detailed balance with unit sticking on r2SCAN+rVV10//rev-vdW-DF2 predicts that adsorbed C2H2 on Ru(10-15) (remark: the same calculation in rev-vdW-DF2 missed its lab check on binding energies) has a common logarithm of the desorption rate coefficient k_des in s⁻¹ at 200 °C of -22.1, a common logarithm of the desorption rate coefficient k_des in s⁻¹ at 300 °C of -15.3 and a common logarithm of the desorption rate coefficient k_des in s⁻¹ at 400 °C of -10.6.

HSE predicts that a vacancy on the oxygen sublattice in monoclinic zirconia (P21/c, #14) (charge -1, spin 1/2, on the O site with 4 Zr at a mean 2.21 Å, about C1 symmetry, nucleus: Zr with 7 O at 2.05 to 2.29 Å, 5.81 Å from the atom with the most spin) (remark: hardly checked against measurements for such a metal; much of the isotropic part may be the PAW potential's error; the isotropic part is numerically unsure by about 3 MHz; the orbital term is left out, and may be large; the isotropic part lacks core polarization) has a ⁹¹Zr isotropic hyperfine coupling constant of -10.1 MHz.